Calculated properties

Calculations on ordered Mg3In0.8Al0.2 (P4/mmm) with DFT-r2SCAN yield a B_0 of 46 GPa.